First-principles data

r2SCAN+rVV10 run on Cs3Te4Cl2 (space group Cmmm), no spin finished: D_calc = 4.88 g/cm3, cohesion energy = 2.90 eV per atom, density of states at the Fermi level = 0.277 per eV per atom